Relaxed structures from a DFT study of randomly placed C atoms on Ni sites in Ni2Al3 (P-3m1); 6.0 per 100 lattice sites, or 15% of the Ni sites

They can include metastable forms, forms that only their symmetry keeps from distorting, and reference structures, such as a clean host or a free molecule. Many lattices were held, and may come from another functional. Learned potentials proposed many of the starting structures, and made any amorphous part.

A periodic cell (120 Al, 12 C and 68 Ni atoms), relaxed in PBEsol with the lattice free:
200
Lattice="-5.9156 10.2378 5.0346 11.7456 6.7518 0.0519 -1.9961 3.3348 -14.966" pbc="T T T"
Ni 1.933 5.574 -14.301
Ni 7.675 8.95 -14.242
C 3.928 9.216 -13.485
Al 2.288 7.79 -13.36
Al -0.073 4.44 -13.281
Al 7.678 11.186 -13.251
Al -1.96 7.931 -13.226
Al 5.605 7.931 -13.25
Al 3.926 11.23 -13.037
Al -2.147 5.604 -11.902
Al 1.823 5.671 -11.804
Al -4 8.928 -11.821
Al 7.719 8.922 -11.745
Al 5.861 12.413 -11.686
Al 1.852 12.307 -11.569
Al 0.415 8.707 -11.522
Al 3.757 8.974 -11.491
C 2.204 7.628 -11.397
C -2.394 7.674 -11.235
Ni -0.104 4.576 -10.853
Ni -3.912 11.247 -10.785
Ni 7.735 11.222 -10.774
Ni 5.755 7.842 -10.68
Ni -2.031 14.598 -10.681
Ni 5.806 14.612 -10.743
Ni 3.84 18.061 -10.679
Ni -0.082 11.021 -10.6
Ni 3.845 11.232 -10.569
Ni 1.899 14.654 -10.62
Al -1.991 3.454 -10.126
Al -5.862 10.118 -10.124
Al 3.538 6.7 -9.999
Al -2.194 9.683 -9.968
Al -0.884 6.767 -9.917
Al 5.843 10.142 -9.934
Al -3.989 13.499 -9.913
Al -0.082 13.471 -9.887
Al 3.882 13.522 -9.897
Al 1.896 16.927 -9.902
Al -3.717 6.943 -9.835
Al 1.918 10.068 -9.621
Ni 7.844 9.073 -9.23
Ni -2.064 12.242 -9.244
Ni -5.929 12.341 -9.247
Ni 1.909 12.412 -9.163
Ni 5.956 12.484 -9.223
Ni 3.941 15.798 -9.193
Ni -0.117 15.861 -9.222
Ni -0.106 8.919 -9.074
Ni 3.938 8.975 -9.1
C 2.187 5.689 -8.526
C -2.256 6.069 -8.503
C -3.78 8.925 -8.474
Al 0.25 4.718 -8.338
Al 5.871 7.827 -8.274
Al -3.989 11.062 -8.256
Al 1.833 7.687 -8.204
Al -0.106 11.242 -8.193
Al 3.952 11.297 -8.181
Al 7.936 11.412 -8.236
Al -2.056 14.693 -8.25
Al 1.902 14.717 -8.192
Al 6 14.762 -8.211
Al 3.824 18.063 -8.179
Al -2.07 7.985 -7.862
Al 5.986 5.561 -6.951
Al 0.007 2.351 -6.769
Al 7.837 9.087 -6.752
Al -5.908 12.413 -6.755
Al -2.104 12.397 -6.802
Al -0.069 15.927 -6.782
Al 3.9 8.905 -6.711
Al 0.009 8.966 -6.678
Al 1.954 12.446 -6.745
Al 5.924 12.481 -6.708
Al 3.933 15.809 -6.694
Al 2.194 5.461 -6.552
Al -1.971 5.661 -6.572
Al -3.999 9.042 -6.466
C 4.279 4.502 -6.371
Ni 5.896 7.87 -5.869
Ni -1.98 14.715 -5.867
Ni -0.093 11.274 -5.835
Ni 3.995 11.287 -5.841
Ni 1.942 14.776 -5.767
Ni 0.059 4.561 -5.724
Ni 2.014 7.742 -5.741
Ni 9.775 7.9 -5.728
Ni -3.988 11.343 -5.66
Ni 3.86 18.101 -5.668
Ni 7.72 11.239 -5.623
Ni 5.774 14.65 -5.587
Ni -1.979 7.948 -5.485
Al 2.013 10.195 -5.245
Al 0.003 13.57 -5.249
Al 4.189 6.319 -5.094
Al 7.753 6.699 -5.114
Al -3.975 13.739 -5.102
Al -0.002 6.809 -4.864
Al 9.729 10.146 -4.894
Al -1.979 10.233 -4.864
Al 1.898 16.991 -4.908
Al 1.983 3.415 -4.828
Al -5.947 10.238 -4.848
Al 7.761 13.524 -4.78
Al 3.618 13.336 -4.736
Al 5.497 9.945 -4.632
Ni -0.08 15.796 -4.352
Ni -0.038 2.27 -4.261
Ni 7.657 8.94 -4.253
Ni 0.102 9.119 -4.303
Ni -1.971 12.557 -4.338
Ni -1.971 5.661 -4.158
Ni 1.987 5.733 -4.159
Ni 5.723 12.326 -4.189
Ni -5.922 12.637 -4.244
Ni 3.818 15.74 -4.203
Ni -3.949 9.104 -4.101
C 5.504 5.613 -3.591
Al 0.243 11.462 -3.508
Al 2.254 8.086 -3.437
Al -2 14.763 -3.366
C 2.117 12.389 -3.333
Al 0.013 4.55 -3.187
Al 5.664 7.774 -3.208
Al 9.711 7.869 -3.243
C 4.05 9.121 -3.232
Al 7.748 11.244 -3.172
Al -3.924 11.487 -3.192
Al 1.877 14.46 -3.223
Al 3.867 18.136 -3.181
Al 3.775 4.517 -3.065
Al -1.917 7.998 -3.112
Al 5.803 14.664 -3.137
Al 3.745 11.184 -2.982
Al -0.053 2.26 -1.78
Al 0.13 9.192 -1.805
Al -1.808 12.582 -1.765
Al -1.964 5.708 -1.725
Al 1.978 5.889 -1.672
Al 7.737 8.971 -1.748
Al -3.917 9.162 -1.7
Al 5.771 12.407 -1.673
Al 3.829 15.831 -1.731
Al 5.738 5.663 -1.576
C -0.199 11.238 -1.572
C 1.71 7.941 -1.49
Al 1.601 12.232 -1.375
Al 3.515 8.921 -1.298
Ni 3.784 4.505 -0.715
Ni 0.039 4.618 -0.71
Ni 9.695 7.874 -0.733
Ni -1.865 8.04 -0.677
Ni 5.742 7.988 -0.72
Ni 7.775 11.294 -0.72
Ni -3.829 11.456 -0.696
Ni 1.884 14.63 -0.712
Ni 5.815 14.714 -0.68
Ni 3.74 11.265 -0.465
Al -1.665 10.412 -0.229
Al 0.252 6.978 -0.109
Al 1.904 3.334 0.024
Al -1.989 3.429 -0.044
Al -3.913 6.852 -0.047
Al -5.895 10.257 -0.042
Al 7.587 6.697 0.088
Al 5.805 10.217 0.082
Al 3.861 13.572 0.083
Al -0.275 14.057 0.193
Al 4.101 6.682 0.357
Al 1.907 10.18 0.59
Ni -0.071 2.246 0.659
Ni -1.912 5.719 0.689
Ni 7.756 9.015 0.732
Ni -3.873 9.143 0.724
Ni 5.848 12.478 0.801
Ni 3.801 15.861 0.761
Ni 2.079 5.527 0.917
Ni -2.033 12.504 0.913
Ni 1.842 12.629 0.931
Ni 3.978 9.006 1.011
Ni -0.072 9.052 0.953
Al 7.805 11.31 1.74
Al -1.996 7.909 1.76
Al -4.014 11.328 1.774
Al -0.105 11.401 1.838
Al 5.852 14.765 1.781
Al 1.772 14.88 1.805
Al 1.96 7.722 1.903
Al 3.966 11.33 1.926
Al -3.932 9.087 3.236
Al 0.068 9.001 3.313
Al -2.064 12.426 3.304
Al 1.942 12.418 3.304
Al 5.871 12.483 3.296
Al 3.858 15.865 3.273
Ni 1.926 14.718 4.213
Ni -3.985 11.311 4.274
Al -0.054 13.568 4.765
Al 5.783 16.962 5.054

A periodic cell (120 Al, 12 C and 68 Ni atoms), relaxed in PBEsol with the lattice free:
200
Lattice="3.9628 -6.7703 9.8059 -11.72 -6.8841 -0.1517 5.8446 -10.5106 -10.0205" pbc="T T T"
Ni 3.865 -11.65 -9.296
C -2.069 -14.877 -8.67
Al -3.805 -16.245 -8.32
Al 1.895 -12.845 -8.349
Al 3.883 -9.381 -8.256
Al -1.959 -12.803 -8.197
Al -4.001 -18.559 -6.979
Al -0.014 -11.685 -6.981
Al -5.856 -15.064 -6.857
Al 1.744 -15.137 -6.878
Al -3.813 -11.584 -6.786
Al 3.742 -11.645 -6.763
Al -1.985 -15.059 -6.629
C -0.064 -9.628 -6.553
Ni -0.082 -16.38 -5.957
Ni -4.016 -16.269 -5.87
Ni 5.773 -12.83 -5.865
Ni -5.708 -12.777 -5.819
Ni 1.769 -12.808 -5.828
Ni 3.722 -9.269 -5.819
Ni -1.82 -12.768 -5.696
Al -2.046 -17.443 -5.352
Al 1.438 -10.287 -5.252
Al -5.773 -10.448 -5.152
Al -1.522 -10.335 -5.178
Al 3.724 -13.951 -5.089
Al -7.733 -13.856 -5.144
Al 5.576 -10.575 -5.002
Al 0.032 -6.986 -4.963
Al 0.076 -14.255 -4.869
Al -3.709 -13.981 -4.842
Ni -0.041 -18.595 -4.578
Ni -4.008 -18.539 -4.538
Ni -5.807 -15.074 -4.429
Ni 5.776 -14.995 -4.375
Ni -7.777 -11.576 -4.405
Ni -3.717 -11.522 -4.385
Ni -1.976 -8.11 -4.398
Ni 2.042 -8.087 -4.302
C 1.922 -13.895 -4.085
C -1.748 -14.036 -4.048
Al -1.976 -19.775 -3.742
C 0.179 -10.997 -3.689
C 4.101 -11.321 -3.604
Al -0.073 -16.573 -3.411
Al -4.016 -16.381 -3.448
Al 3.93 -16.223 -3.429
Al -5.799 -12.673 -3.406
Al -7.805 -9.276 -3.414
Al -3.908 -9.273 -3.433
Al 5.755 -12.674 -3.334
Al -1.608 -12.201 -3.284
Al 2.163 -12.079 -3.348
Al 3.912 -9.285 -3.29
Al 1.928 -5.802 -3.263
Al 0.061 -9.024 -3.248
Al 1.92 -14.69 -2.159
Al -1.699 -21.947 -2.07
Al -1.858 -14.767 -2.12
Al -3.676 -18.568 -2.009
Al 3.898 -18.49 -2.004
Al -5.754 -14.928 -1.978
Al -5.866 -8.068 -1.951
Al -2.042 -8.103 -1.993
Al -0.137 -18.893 -1.871
Al 5.946 -14.965 -1.921
Al -7.833 -11.549 -1.936
Al -3.878 -11.497 -1.931
C -1.987 -19.889 -1.782
Al 2.034 -8.026 -1.809
Al -3.831 -4.731 -1.815
Al -0.225 -4.67 -1.779
Al 0.222 -11.291 -1.711
C 1.548 -20.232 -1.638
Al 4.088 -11.434 -1.642
C -2.077 -6.068 -1.498
Ni -3.704 -16.123 -1.066
Ni 0.055 -16.141 -1.091
Ni 3.861 -16.121 -1.087
Ni -5.851 -12.664 -0.953
Ni -3.961 -9.175 -0.966
Ni 7.969 -16.115 -0.903
Ni -1.836 -12.528 -0.903
Ni -7.853 -9.203 -0.94
Ni 0.014 -9.039 -0.857
Ni -5.862 -5.79 -0.927
Ni 6.046 -12.689 -0.822
Ni 2.065 -12.509 -0.84
Ni 4.068 -9.173 -0.831
Ni 1.74 -5.771 -0.798
Ni -0.047 -2.34 -0.732
Al 3.307 -20.801 -0.412
Al -3.551 -20.64 -0.412
Al 1.984 -17.314 -0.254
Al 5.903 -17.297 -0.33
Al -7.968 -6.852 -0.344
Al -5.706 -17.221 -0.22
Al -3.829 -13.763 -0.238
Al 4.007 -13.779 -0.181
Al 0.096 -13.719 -0.221
Al -5.88 -10.34 -0.194
Al -1.929 -10.206 -0.241
Al -11.563 -6.842 -0.177
Al -0.599 -6.787 -0.184
Al 0.371 -20.841 -0.051
Al -1.834 -17.289 -0.121
Al -3.58 -6.844 -0.127
Al 2.03 -10.037 0.032
Al 3.764 -6.965 -0.021
Al 1.922 -3.488 -0.035
Al -2.052 -3.495 0.058
Ni 3.935 -18.538 0.394
Ni -1.842 -14.905 0.428
Ni 2.035 -14.92 0.412
Ni -3.821 -18.389 0.512
Ni 5.977 -14.961 0.513
Ni -5.842 -14.916 0.468
Ni -7.862 -11.561 0.482
Ni -3.838 -11.402 0.501
Ni -5.813 -7.957 0.491
Ni -1.808 -21.907 0.555
Ni 0.123 -18.373 0.61
Ni 0.061 -11.273 0.622
Ni -9.762 -8.109 0.626
Ni 3.965 -11.405 0.668
Ni -4.17 -4.576 0.661
Ni -0.029 -4.614 0.728
C -1.934 -7.631 1.234
Al 3.99 -16.199 1.288
C 2.066 -8.083 1.311
Al -1.798 -19.578 1.467
Al -3.824 -16.062 1.452
Al 0.143 -16.031 1.478
Al -5.827 -12.628 1.461
Al -1.864 -12.592 1.511
Al -7.791 -9.204 1.502
Al -3.763 -9.052 1.499
Al 2.006 -12.605 1.557
Al 5.956 -12.64 1.6
Al 0.054 -8.946 1.617
Al 1.852 -5.932 1.647
Al -6.161 -5.681 1.555
Al 3.918 -9.131 1.693
Al -0.092 -2.307 1.727
Al -2.05 -5.608 1.795
Al -3.772 -18.376 2.941
Al 2.209 -14.978 2.937
Al -5.786 -14.927 2.92
Al -1.848 -14.918 2.917
Al -7.863 -11.531 2.913
Al -3.851 -11.428 2.915
Al -5.846 -8.043 2.946
Al 5.75 -14.942 2.987
Al 0.073 -11.376 3.024
Al 3.992 -11.461 3.083
Al -1.909 -7.944 3.202
Al -0.009 -4.604 3.181
Al 1.985 -8.024 3.299
Ni -3.803 -16.086 3.928
Ni 0.205 -16.063 3.941
Ni -5.83 -12.64 3.865
Ni -7.846 -9.226 3.919
Ni 2.056 -12.651 3.969
Ni -1.893 -12.591 3.953
Ni -3.886 -9.15 3.99
Ni 5.939 -12.671 4.051
Ni 3.975 -9.189 4.143
Ni 0.013 -9.127 4.12
Ni -1.959 -5.712 4.191
Ni 1.938 -5.73 4.168
Al -5.775 -17.244 4.63
Al -3.843 -13.789 4.602
Al 0.053 -13.753 4.599
Al -5.853 -10.353 4.595
Al -1.94 -10.307 4.756
Al 1.995 -10.316 4.825
Al 3.933 -6.904 4.821
Al -3.931 -6.84 4.76
Al 1.912 -3.443 4.887
Al 0.002 -6.842 4.959
Ni -3.882 -11.514 5.329
Ni -5.809 -14.961 5.359
Ni -1.883 -14.91 5.372
Ni -7.795 -11.517 5.357
Ni 0.031 -11.457 5.462
Ni 3.949 -11.443 5.557
Ni -2.023 -8.018 5.62
Ni 1.968 -8.011 5.655
Al -5.85 -12.689 6.22
Al 1.955 -12.63 6.345
Al -1.891 -12.605 6.413
Al -3.996 -9.25 6.447
Al 0.004 -9.195 6.572
Al 3.939 -9.16 6.589
Al 2.023 -5.68 6.645
Al -4.024 -11.617 7.743
Al -5.837 -14.855 7.854
Al 1.97 -7.983 8.091
C -5.717 -12.743 8.224
Ni -0.1 -9.224 9.011

A periodic cell (120 Al, 12 C and 68 Ni atoms), relaxed in PBEsol with the lattice free:
200
Lattice="4.0941 -6.8552 10.1036 9.7834 -3.2888 -9.8141 9.9369 10.0439 5.0035" pbc="T T T"
Al 9.809 -3.257 -9.793
Al 11.777 -2.062 -8.069
Al 13.758 -0.938 -6.556
Al 9.784 -0.768 -6.59
Al 15.817 2.495 -6.301
Ni 7.901 -2.045 -5.585
Ni 11.776 -2.037 -5.576
Ni 13.811 1.39 -5.415
Al 9.852 -3.283 -4.871
Al 13.776 -3.267 -4.769
Al 11.795 0.197 -4.724
Al 14.098 3.719 -4.673
Al 17.798 3.378 -4.495
Ni 5.957 -0.941 -4.229
Ni 11.819 -4.432 -4.104
Ni 9.843 -1.05 -4.062
Ni 13.852 -0.994 -4.087
Ni 17.78 5.663 -3.993
Ni 15.886 2.173 -3.866
Ni 11.831 2.393 -3.927
Al 9.849 -5.628 -3.081
Al 13.824 -5.595 -3.053
Al 11.846 -2.171 -3.092
Al 7.865 -2.118 -3.126
Al 13.828 1.251 -2.988
Al 19.837 4.488 -2.998
Al 9.886 1.158 -2.929
Al 15.903 4.451 -2.867
Al 5.866 -0.965 -1.736
Al 7.896 -4.502 -1.613
Al 11.804 -4.526 -1.642
Al 9.873 -1.095 -1.592
Al 13.845 -1.076 -1.639
Al 15.869 2.17 -1.462
Al 11.843 2.273 -1.505
Al 7.928 2.431 -1.491
Al 17.843 5.672 -1.529
Al 13.916 5.525 -1.449
Ni 3.85 -2.275 -0.722
Ni 7.978 -2.256 -0.69
Ni 15.802 -2.21 -0.693
Ni 5.895 1.393 -0.725
Ni 9.872 -5.672 -0.599
Ni 13.792 -5.687 -0.594
Ni 11.825 -2.239 -0.639
Ni 11.797 4.479 -0.592
Ni 17.851 1.02 -0.512
Ni 13.845 1.097 -0.494
Ni 9.821 1.152 -0.525
Ni 15.884 4.469 -0.453
Ni 19.811 4.453 -0.543
Al 13.833 -3.404 -0.097
Al 3.978 0.055 -0.07
Al 5.947 -3.105 0.109
Al 11.843 -0.01 0.149
Al 11.835 -6.839 0.204
Al 9.887 -3.401 0.184
Al 7.64 -0.092 0.171
Al 13.863 3.339 0.223
Al 17.848 3.314 0.215
Al 15.87 6.778 0.176
Al 15.842 -0.058 0.257
Al 9.806 3.388 0.273
Al 15.913 -6.354 0.49
Ni 4.004 2.397 0.737
Ni 7.851 -4.472 0.832
Ni 11.888 -4.52 0.787
Ni 13.85 -1.211 0.829
Ni 2.053 -1.124 0.767
Ni 17.812 -1.33 0.858
Ni 9.816 -1.094 0.871
Ni 7.806 2.187 0.868
Ni 9.882 5.634 0.885
Ni 13.879 5.608 0.926
Ni 17.83 5.615 0.932
Ni 13.939 -7.759 0.973
Ni 19.824 2.149 0.958
Ni 11.87 2.239 0.956
Ni 15.844 2.195 0.968
C 6.105 -1.156 1.481
Al 15.814 -2.559 1.693
Al 9.819 -5.747 1.824
Al 11.882 -2.251 1.824
Al 4.134 -2.106 1.795
Al 5.835 1.003 1.779
Al 9.858 1.158 1.811
Al 11.876 4.515 1.768
Al 13.862 7.849 1.846
Al 14.002 -5.372 1.929
C 15.976 -4.627 1.935
Al 7.916 -2.219 1.897
Al 17.829 1.056 1.929
Al 11.983 -8.973 2.014
Al 13.801 1.055 1.969
Al 7.965 4.503 1.99
Al 15.84 4.467 1.967
Al 17.9 -5.472 2.153
Al 11.759 -4.556 3.182
Al 17.777 -1.24 3.228
Al 7.832 2.232 3.243
Al 7.915 -4.518 3.327
Al 13.993 -1.301 3.313
Al 2.072 -1.084 3.251
Al 11.852 8.947 3.299
Al 9.92 -7.992 3.383
Al 9.967 -0.981 3.366
Al 19.834 2.086 3.434
Al 15.837 2.151 3.429
Al 10.005 5.488 3.379
Al 13.778 5.465 3.419
Al 6.051 -1.137 3.459
Al 11.82 2.368 3.5
Al 21.589 -1.41 3.597
C 15.945 -2.014 3.677
C 13.385 -5.574 3.819
C 9.63 1.325 3.75
C 11.839 4.561 3.751
Al 16.094 -4.076 3.857
C 19.45 -2.255 3.855
Ni 9.87 -5.73 4.291
Ni 4.033 -2.261 4.313
Ni 11.981 -2.276 4.255
Ni 5.94 1.107 4.253
Ni 5.999 -5.703 4.366
Ni 8.021 -2.189 4.356
Ni 13.848 1.028 4.42
Ni 17.856 0.982 4.376
Ni 15.817 4.44 4.434
Ni 8.023 4.5 4.388
Ni 9.915 7.747 4.359
Ni 21.733 0.872 4.529
Al 9.98 -3.451 4.824
Al 15.902 -0.317 4.913
Al 6.003 3.37 4.895
Al 6.032 -3.407 5.096
Al 8.194 0.275 5.082
Al 17.828 3.243 5.131
Al 11.925 6.46 5.075
Al 7.972 -6.82 5.185
Al 12.101 -6.43 5.215
Al 13.62 -4.015 5.161
Al 19.606 -0.562 5.219
Al 11.985 -0.157 5.222
Al 9.706 2.866 5.191
Al 13.91 3.277 5.293
Ni 4.038 -4.584 5.805
Ni 8.06 -4.54 5.809
Ni 9.994 -1.304 5.79
Ni 6.063 -1.083 5.792
Ni 14.009 -1.544 5.858
Ni 19.785 1.944 5.892
Ni 15.933 1.955 5.894
Ni 9.963 5.332 5.851
Ni 14.042 5.63 5.915
Ni 12.015 2.045 6.002
C 8.318 1.909 6.452
C 12.216 -4.747 6.627
C 18.134 -1.468 6.643
Al 11.911 -2.621 6.663
Al 6.182 1.175 6.707
Al 6.003 -5.671 6.847
Al 10.194 -5.516 6.834
Al 7.999 -2.28 6.767
Al 7.995 4.159 6.818
Al 17.861 0.733 6.88
Al 14.033 0.789 6.912
Al 10.082 0.898 6.935
Al 11.996 4.326 6.876
Al 15.926 4.336 6.893
Al 16.076 -2.258 7.049
Al 10.037 -1.357 8.202
Al 6.008 -1.236 8.224
Al 4.01 -4.626 8.303
Al 8.028 -4.64 8.26
Al 10.02 5.427 8.303
Al 13.964 5.528 8.341
Al 13.798 -1.46 8.431
Al 12.034 2.039 8.403
Al 15.943 2.043 8.39
Al 8.104 2.065 8.383
C 11.811 -2.28 8.689
Ni 8.13 -2.482 9.185
Ni 10.05 0.905 9.317
Ni 6.059 -5.579 9.375
Ni 13.892 0.821 9.428
Ni 12.004 4.317 9.38
Ni 17.942 0.958 9.462
Al 7.931 -0.264 9.795
Al 11.999 6.606 10.049
Al 11.815 -0.557 10.087
Al 10.042 3.157 10.129
Al 13.952 3.157 10.098
Al 15.957 -0.133 10.161
Al 10.194 -3.081 10.284
Ni 11.958 1.896 10.866
Ni 15.929 2.1 10.894
C 10.303 -1.369 11.584
Al 9.931 0.722 11.676
Al 12.018 4.208 11.844
Al 13.936 0.971 11.959

A periodic cell (120 Al and 80 Ni atoms), relaxed in PBEsol with the lattice free:
200
Lattice="-6.0028 10.3917 4.8668 12.0093 6.9309 -0.0021 -1.9941 3.4568 -14.5762" pbc="T T T"
Ni 2.008 5.768 -13.868
Ni 8.013 9.233 -13.869
Al 0.006 4.612 -12.866
Al -1.994 8.076 -12.864
Al 2.009 8.077 -12.866
Al 6.011 8.078 -12.867
Al 4.011 11.541 -12.865
Al 8.013 11.542 -12.867
Al -1.995 5.767 -11.426
Al 2.007 5.768 -11.428
Al -3.995 9.23 -11.424
Al 0.007 9.231 -11.425
Al 4.01 9.232 -11.427
Al 8.012 9.233 -11.429
Al 2.009 12.696 -11.425
Al 6.012 12.697 -11.426
Ni 0.007 4.614 -10.426
Ni -1.994 8.077 -10.424
Ni 2.009 8.078 -10.426
Ni 6.011 8.079 -10.427
Ni -3.994 11.54 -10.421
Ni 0.009 11.541 -10.423
Ni 4.011 11.543 -10.425
Ni 8.014 11.544 -10.427
Ni -1.992 15.005 -10.421
Ni 2.011 15.006 -10.422
Ni 6.013 15.007 -10.424
Ni 4.013 18.47 -10.422
Al -1.996 3.459 -9.716
Al -3.996 6.922 -9.714
Al 0.006 6.923 -9.716
Al 4.009 6.925 -9.718
Al -5.996 10.386 -9.712
Al -1.994 10.387 -9.714
Al 2.009 10.388 -9.715
Al 6.011 10.389 -9.717
Al -3.994 13.85 -9.711
Al 0.008 13.851 -9.713
Al 4.011 13.852 -9.715
Al 2.01 17.315 -9.712
Ni -1.996 5.769 -9.007
Ni 2.006 5.77 -9.008
Ni -3.996 9.232 -9.004
Ni 0.006 9.233 -9.006
Ni 4.009 9.234 -9.008
Ni 8.011 9.235 -9.01
Ni -5.997 12.695 -9.002
Ni -1.994 12.696 -9.004
Ni 2.008 12.697 -9.005
Ni 6.011 12.698 -9.007
Ni 0.008 16.16 -9.003
Ni 4.011 16.162 -9.005
Al 0.004 4.614 -8.007
Al -1.996 8.078 -8.004
Al 2.007 8.079 -8.006
Al 6.009 8.08 -8.008
Al -3.996 11.541 -8.002
Al 0.006 11.542 -8.004
Al 4.009 11.543 -8.006
Al 8.011 11.544 -8.007
Al -1.994 15.005 -8.001
Al 2.008 15.006 -8.003
Al 6.011 15.007 -8.005
Al 4.011 18.471 -8.002
Al 0.003 2.306 -6.569
Al -1.997 5.769 -6.567
Al 2.005 5.77 -6.568
Al 6.008 5.771 -6.57
Al -3.997 9.232 -6.564
Al 0.005 9.234 -6.566
Al 4.008 9.234 -6.568
Al 8.01 9.236 -6.569
Al -5.998 12.696 -6.562
Al -1.995 12.697 -6.563
Al 2.007 12.698 -6.565
Al 6.01 12.699 -6.567
Al 0.007 16.161 -6.563
Al 4.01 16.162 -6.565
Ni 0.005 4.616 -5.567
Ni 4.007 4.617 -5.568
Ni -1.995 8.079 -5.564
Ni 2.007 8.08 -5.566
Ni 6.009 8.081 -5.568
Ni 10.012 8.082 -5.569
Ni -3.996 11.543 -5.562
Ni 0.007 11.544 -5.563
Ni 4.009 11.545 -5.565
Ni 8.012 11.546 -5.567
Ni -1.994 15.007 -5.561
Ni 2.009 15.008 -5.563
Ni 6.011 15.009 -5.565
Ni 4.011 18.472 -5.562
Al -1.998 3.461 -4.857
Al 2.005 3.462 -4.859
Al -3.998 6.924 -4.855
Al 0.004 6.926 -4.856
Al 4.007 6.927 -4.858
Al 8.009 6.928 -4.86
Al -5.998 10.388 -4.852
Al -1.996 10.389 -4.854
Al 2.007 10.39 -4.856
Al 6.009 10.391 -4.858
Al -3.996 13.852 -4.852
Al 0.006 13.853 -4.853
Al 4.009 13.854 -4.855
Al 2.009 17.317 -4.853
Ni 6.007 5.773 -4.151
Ni 8.009 9.237 -4.15
Ni 0.002 2.308 -4.15
Ni -1.998 5.771 -4.147
Ni 2.004 5.772 -4.149
Ni -3.998 9.234 -4.145
Ni 0.004 9.235 -4.146
Ni 4.007 9.236 -4.148
Ni -5.999 12.697 -4.142
Ni -1.996 12.698 -4.144
Ni 2.007 12.699 -4.146
Ni 6.009 12.701 -4.148
Ni 0.006 16.163 -4.143
Ni 4.009 16.164 -4.145
Al 10.009 8.083 -3.15
Al 0.002 4.616 -3.147
Al 4.005 4.618 -3.149
Al -1.998 8.08 -3.145
Al 2.004 8.081 -3.147
Al 6.007 8.082 -3.148
Al -3.998 11.543 -3.143
Al 0.005 11.544 -3.144
Al 4.007 11.545 -3.146
Al 8.009 11.546 -3.148
Al -1.996 15.007 -3.142
Al 2.007 15.008 -3.144
Al 6.009 15.009 -3.145
Al 4.009 18.472 -3.143
Al 0.001 2.308 -1.709
Al -1.999 5.771 -1.707
Al 2.003 5.772 -1.709
Al 6.006 5.774 -1.71
Al -3.999 9.235 -1.705
Al 0.003 9.235 -1.706
Al 4.005 9.237 -1.708
Al 8.008 9.238 -1.71
Al -1.997 12.699 -1.704
Al 2.006 12.7 -1.706
Al 6.008 12.701 -1.707
Al 4.008 16.164 -1.705
Ni 0.002 4.618 -0.707
Ni 4.005 4.619 -0.709
Ni -1.998 8.081 -0.705
Ni 2.005 8.083 -0.706
Ni 6.007 8.084 -0.708
Ni 10.009 8.085 -0.71
Ni -3.998 11.545 -0.702
Ni 0.004 11.546 -0.704
Ni 4.007 11.547 -0.706
Ni 8.009 11.548 -0.707
Ni 2.007 15.01 -0.703
Ni 6.009 15.011 -0.705
Al 0 0 0
Al -2 3.463 0.003
Al 2.002 3.464 0.001
Al 6.005 3.466 -0.001
Al -4 6.927 0.005
Al 0.002 6.928 0.003
Al 4.005 6.929 0.001
Al 8.007 6.93 0
Al -6.001 10.39 0.007
Al -1.998 10.391 0.006
Al 2.004 10.392 0.004
Al 6.007 10.393 0.002
Al 0.004 13.855 0.006
Al 4.007 13.856 0.005
Ni 0 2.31 0.71
Ni -2 5.773 0.712
Ni 2.002 5.774 0.711
Ni 6.005 5.775 0.709
Ni -4.001 9.236 0.715
Ni 0.002 9.237 0.713
Ni 4.004 9.238 0.711
Ni 8.007 9.239 0.71
Ni -1.998 12.7 0.715
Ni 2.004 12.701 0.714
Ni 6.007 12.703 0.712
Ni 4.006 16.166 0.714
Al -2 8.082 1.715
Al 2.002 8.083 1.713
Al -4 11.545 1.717
Al 0.002 11.546 1.715
Al 4.005 11.547 1.714
Al 8.007 11.548 1.712
Al 2.004 15.01 1.716
Al 6.006 15.012 1.714
Al -4.002 9.237 3.155
Al 0.001 9.238 3.153
Al -2 12.701 3.156
Al 2.003 12.702 3.154
Al 6.006 12.703 3.152
Al 4.005 16.166 3.155
Ni -4 11.547 4.157
Ni 2.004 15.012 4.156
